DFT results

Crystal; Symmetry; System; Method; Surface energy per unit area [J m-2]
Zn2LaBaSi2; P-3m1; (11-20) surface, 4.2 Å film; DFT-r2SCAN; 1.01